| Crystal | Symmetry | System | Method | Remark | Specific surface energy [J/m²] |
|---|---|---|---|---|---|
| MgZnSe2 | I-42d | (110) surface, 4.1 Å film | PBEsol | - | 0.39 |
| trirutile WCr₂O₆ | - | (1 0 0) slab, 9.1 Å film | r2SCAN | not the ground state | 1.47 |